Computed values

formula & method & result \\
\hline
ZrSe2/ZrSeS heterobilayer & r²SCAN+rVV10 with HSE06 band edges & electron barrier from the lower sheet into the upper -0.0481 eV \\
film of bcc Na(110) on monoclinic HfO2(111) & r²SCAN+rVV10 & shortest distance across 2.21 Å; interface dipole -0.201 eV \\